Simulation summary

wurtzite AlN with Si on 6.25% of the cation sites and compensating vacancies on 2.08% of the cation sites ((0001) film at -1% biaxial strain, one quasi-random Al44Si3N48 cell) was studied in DFT (r2SCAN) (remark: not checked against measurements), where its static permittivity perpendicular to c (at fixed strain) equals 7.78 and its static permittivity along c (at fixed strain) equals 9.16. Within rev-vdW-DF2, MeCp adsorbed on Rh(111) is found to have a shortest bond from adsorbate C to surface Rh of 2.11 Å and a longest C-C bond length within the adsorbate of 1.50 Å. Ru on Zr's site in amorphous Cu50Zr50 (mean over sites) was studied in DFT (r2SCAN) (remark: a learned potential made the glass), where its Bader charge of Ru equals -1.17 e, its Bader volume of Ru equals 21.8 Å³, its magnetic moment of Ru equals 0.0 μB and its distance from Ru to its nearest atom equals 2.65 Å. the Y–Ta pair (neutral atoms, isolated) (for the lowest-energy unrestricted determinant found) was studied in scalar-relativistic r2SCAN, where its net number of unpaired spins (0.35 Å apart) equals 4, its net number of unpaired spins (0.4 Å apart) equals 0.00, its net number of unpaired spins (0.45 Å apart) equals 0.00, its net number of unpaired spins (0.5 Å apart) equals 0.00, its net number of unpaired spins (0.6 Å apart) equals 0.00 and its net number of unpaired spins (0.7 Å apart) equals 0.00. Within r2SCAN on r2SCAN+rVV10 geometries, the reaction Si-O + H2O → Si-OH + H-O of one molecule with one Si-O bond in Y₂Si₂O₇ in non-crystalline form (at one 1.57 Å bond chosen for a low-energy saddle point, where the Si under attack has 4 O neighbours and the leaving O has 1 Si and 1 Y, its other bond lying at 139° to this one) (remark: barely checked against measurements; a learned potential made the glass; other bonds change too; probably about 0.2 eV too low, to judge by coupled cluster on molecules; the search is unsure in glasses with a metal; the highest of 2 saddles; includes the molecule's move from another atom, where it may react more easily; the attacked bond doesn't fully break; a higher saddle may lie on the way) is found to have an activation barrier (from the molecule's lowest state beside the bond) of 1.05 eV. CH₂C(C)CC(CH)CH* → CH₂C(C)CCCH* + CH* on Ru(101̄5) was studied in rev-vdW-DF2, where its C-C distance in the transition state (breaking bond) equals 1.97 Å, its magnitude of the transition state's imaginary frequency (rigid slab) equals 459 cm-1, its net Bader charge on the adsorbate in the transition state equals -1.72 e and its zero-point correction to the forward barrier equals -0.07 eV. Within r2SCAN-D4/SMD//B3LYP-D4, the aqueous-phase F⁻ attack that cleaves the Si–N bond of the SiN_x model cluster Si(NHSiH₃)(NH₂)₂-NH₂ (microsolvated by 3 extra waters, 1 mol/L etchant, associative route) (remark: this method missed its lab check; ωB97M-V's Si-N barriers are far below those from measured etch rates) is found to have a Gibbs energy barrier at 25 °C (largest rise from the reactants or any minimum reached first) of 63.0 kJ/mol and a log10 of the Eyring rate per bond in s⁻¹ (25 °C, 1 mol/L of etchant) of 1.8. Within LAK + Landauer transport, C at an interstitial site of the asymmetric 31° (5̄ 3̄ 4)/(3̄ 2 1) grain boundary in θ-CuAl₂ (stability rank 68 (of 95 sites, from the most stable down) by ML interatomic potential, 0.91 solute atoms per nm² of area) (remark: the same calculation in r2SCAN missed its lab check on pure metals' clean boundaries; it moved off that site as it relaxed) is found to have a specific resistance added to the clean boundary's of 0.116 fΩ m², a specific resistance of 1.15 fΩ m², a mean electron reflection probability (incident from the (-5 -3 4) grain) of 52.4 %, a mean electron reflection probability (incident from the (-3 2 1) grain) of 50.9 % and a Landauer conductance per area of 0.4492 ×10¹⁵ S/m². Within DFT (r2SCAN), an O atom (bonded to 2 In, 1 Ga and 1 Zn; 3.61 Å from the defect) at an O vacancy holding one H (charge -1; as H on metal; the missing O was bonded to 2 In and 1 Ga; nearest metals Ga at 1.6 Å, In at 1.9 Å, In at 2.3 Å, In at 3.2 Å and Zn at 3.3 Å) in amorphous phase of In-Ga-Zn-O with 1:2:1 cation stoichiometry (remark: not checked against measurements; a learned potential made the glass; metals trap two of the electrons, and in HSE06 such forms are almost never as stable as charge +1; without the cell's charged background, about 0.2 eV higher per unit of positive charge; with the core hole its sign may differ) is found to have an initial-state O 1s binding-energy shift (relative to its element's mean in the defect-free film) of -0.05 eV and an initial-state O 1s binding-energy shift (relative to the same atom without the defect) of -0.06 eV. The reaction H(g) + H* → H2(g) (abstraction by a radical) at a surface N atom on AlN (0001̄) face covered with adsorbed hydrogen (three out of four top-layer atoms carry H, 1.00 nm² simulation cell) was studied in r2SCAN+rVV10, where its zero-point correction to the activation barrier (from the adsorbed state) equals -0.05 eV, its zero-point correction to the transition-state energy (relative to the separated reactants) equals -0.04 eV, its zero-point correction to the adsorption energy before reaction equals 0.00 eV and its zero-point correction to the reaction energy (from the separated reactants to the separated products) equals -0.04 eV. a supported cluster of 3 titanium atoms on bare β-Mo₂N(001) (lowest-energy geometry found, no chemical reaction with the support) was studied in r2SCAN+rVV10 (remark: this method missed its lab check; rests on an intact structure that is metastable against reacting with the surface; the slab's magnetism may be an artefact), where its energy to detach one atom as an isolated adatom equals 0.91 eV. a free-standing (110) slab of tetragonal (P42/nmc) ZrO₂ with 6 cation layers (ε_∥ = -1.5% (biaxial), both faces clean, (hkl) in the 3.6 × 3.6 × 5.2 Å setting) was studied in r2SCAN+rVV10 (remark: not checked against measurements; it may have no barrier to the lower form; only metastable), where its mean bond length in cation layer 1 (counted from the surface, mean of both faces) equals 2.073 Å, its mean bond length in cation layer 2 (counted from the surface, mean of both faces) equals 2.147 Å and its mean bond length in cation layer 3 (counted from the surface, mean of both faces) equals 2.155 Å. Within HSE06-D3(BJ)//r2SCAN+rVV10, the reaction O-H* + Si(nPr)(OMe)3 → O-Si(nPr)(OMe)2* + MeOH (first ligand exchange) on amorphous SiO₂ with 4.1×10¹⁴ OH/cm² (surface cell area 1.45 nm²) (remark: not checked against measurements; one patch of a glass that a learned potential made) is found to have an adsorption energy before reaction (negative if bound) of -1.55 eV, a reaction energy (from the separated reactants to the separated products) of -1.03 eV, a reaction energy (from the separated reactants to the adsorbed products, before desorption) of -1.54 eV and a desorption energy of the gaseous product of 0.50 eV. Within DFT (r2SCAN), a Ga atom (bonded to 4 O; 2.93 Å from the defect) at interstitial H (charge -1; as H on metal; nearest metals Zn at 1.7 Å, In at 1.9 Å, Ga at 2.9 Å, In at 3.1 Å and Ga at 3.5 Å) in amorphous InGaZnO₄ generated with a cooling rate of 270 K/ps (remark: not checked against measurements; a learned potential made the glass; usually not the lowest form at this charge; includes a lasting rearrangement of the glass; without the cell's charged background, about 0.2 eV higher per unit of positive charge; with the core hole its sign may differ) is found to have an initial-state Ga 1s binding-energy shift (relative to its element's mean in the defect-free film) of 0.03 eV and an initial-state Ga 1s binding-energy shift (relative to the same atom without the defect) of -0.01 eV. Within PBE0-D3(BJ), gaseous ScCl3(OMe2) is found to have a dipole moment of 6.31 D, a HOMO energy of -8.57 eV, a theoretical HOMO-LUMO gap of 7.02 eV, a zero-point energy of 225.5 kJ/mol, a standard entropy at 298 K of 450 J/(mol K) and a harmonic wavenumber of the strongest infrared band of 454 cm-1. copper interstitial in amorphous GeO₂ (mean over the most stable site of each cell) was studied in PBEsol on r2SCAN geometries (remark: not checked against measurements; a learned potential made the glass), where its transition level above valence band (+2/+1) equals 0.69 eV and its transition level above valence band (+1/-1) equals 2.78 eV. The etch step *IrBr2 + *Br → IrBr3(g) (the Ir is an adatom, and takes Br from the terrace) on Ir(111) whose terrace holds 3.9 Br atoms per nm² (surface unit cell of 1.02 nm²) was studied in RPBE//r2SCAN+rVV10 (remark: not checked against measurements; its electronic state is in doubt; the open-shell product is less sure), where its reaction energy (to the separated products) equals 2.65 eV and its desorption energy of the gaseous product equals 2.62 eV. Y on Ti's site next to interstitial H in anatase TiO2 (space group I41/amd) (charge 0, atom: Y with 6 O at 2.11 to 2.29 Å, part of the defect) was studied in PBEsol ΔSCF on r2SCAN geometries (remark: such values missed their lab check, which had only other elements), where its core-level Y 3d binding-energy shift (relative to Y on Ti's site at charge -1) equals 0.34 eV. TMA on the clean GaSb(110) surface (molecular adsorption, coverage 0.63 nm⁻²) was studied in rev-vdW-DF2//r2SCAN+rVV10 (remark: the same calculation in r2SCAN+rVV10 missed its lab check; counts from the monomer, though the vapour can be largely dimers), where its adsorption energy (negative if bound) equals -0.77 eV. AuCu3-type YIn3 (space group Pm-3m) was studied in RPBE + Boltzmann transport (remark: the same calculation in r2SCAN missed its lab check), where its phonon-limited resistivity at 295 K equals 15.2 μΩ cm, its phonon-limited resistivity at 373 K equals 19.1 μΩ cm and its phonon-limited resistivity at 673 K equals 33.5 μΩ cm. polar orthorhombic (Pca21) HfO2 with Lu on 6.25% of the cation sites and compensating vacancies on 1.56% of the O sites (stress-free, one quasi-random Hf30Lu2O63 cell, uniform polarization reversal with the polar and spacer layers swapping roles) was studied in DFT (PBEsol) (remark: not checked against measurements; another path to the same state is lower), where its switching barrier equals 95.8 meV per formula unit. the reaction Rh(C2H4)2* → Rh(C2H4)* + C2H4* on Al/Rh-terminated RhAl(110) was studied in rev-vdW-DF2, where its Rh-C distance in the transition state (breaking bond) equals 3.42 Å, its magnitude of the transition state's imaginary frequency (rigid slab) equals 47 cm-1, its net Bader charge on the adsorbate in the transition state equals -0.72 e and its zero-point correction to the forward barrier equals -0.02 eV. Within RPBE, Mo at the coincidence interface of Rh(111) with Al-terminated α-Al2O3(0001) (one solute atom per 0.75 nm², matched at 3:1 surface cells, rotated by 30°, Al2O3 strained by -2.2% and -2.2%) (remark: not checked against measurements; an idealized interface, with no sites tried inside the Al2O3; the cell's two interfaces act on each other across the thin layer) is found to have a segregation energy from a substitutional site in bulk Rh (negative if bound) (most stable site) of -0.29 eV. Within RPBE//rev-vdW-DF2, CH₃CHC(C)O* + O* -> CH₂CHC(C)O* + OH* on Mo (321) (remark: not checked against measurements) is found to have a reaction energy (each species adsorbed separately) of -0.10 eV.